- vapor-phase protolysis CuI + (CH3)2NNH2 -> Cu(CH3N(CH3)NH) + HI: r2SCAN-D4//ωB97X-D3(BJ) (remark: the same calculation in ωB97M-V missed its lab check on transition metals' reaction enthalpies) reaction enthalpy at 298 K 122.2 kJ/mol